DFT results

With r²SCAN, we obtain for Sc6AlN7 [Immm] (under biaxial strain of -0.8% in the (001) plane) (remark: without LO-TO splitting) an ω_max(Γ) of 722 cm^-1.
Calculations on Ca4Bi2O [I4/mmm] with HSE yield a calculated Eg^dir of 1.756 eV.
With r²SCAN+D3(BJ), we obtain for PtNO2F6 [Cmmm] (at 3 gigapascals) a min. optical phonon freq. at Γ (imag. as negative) of -205.1 cm^-1.
With LDA, we obtain for Zr8AlIn [P4/m] a DOS within ~0.2 eV of EF of 1.108 states/eV per atom.
With HSE, we obtain for TiZnGa2 [C2/m] a calculated bandgap of 0.00 eV.
In experiments on Ca(La0.5Ta0.5)O3 (alloy, perovskite, P21/c), the static permittivity is 23 (ceramic, microwave frequency). Calculations on Ca2LaTaO6 [R-3] with GGA-PBEsol yield a total (electronic + ionic) dielectric constant of 29.0.
With r²SCAN+rVV10, we obtain for BSeCl [Amm2] (+1% axial strain in the [010] direction) an average volume per atom of 24.2 Å³/atom.
With GGA-PBEsol, we obtain for 2H-BaNiO3 (under biaxial strain of +1.5% in the (10-10) plane) a strain energy per atom of 3.785 meV atom⁻¹ and an avg. in-plane stress (+ = tension) of 3.048 GPa.
With GGA-PBEsol, we obtain for MgBe5S2Te4 [P3m1] (+3% uniaxial strain along [0001], other dimensions held) a min. optical phonon freq. at Γ (imag. as negative) of 31.73 cm^-1.
With EV93, we obtain for MgCu2SiS2TeSe [P1] an average electronic part of the relative permittivity of 7.254 and a direction-averaged n(0) of 2.693.
With GGA-PBEsol, we obtain for Cs3TlF4 [R3m] (under biaxial strain of -1% in the (0001) plane) (remark: without LO-TO splitting) an ω_max(Γ) of 205 cm^-1.
Calculations on BaLaCd2Zn2 [P-3m1] with r²SCAN+SOC yield an average volume per atom of 28.1 Å³/atom.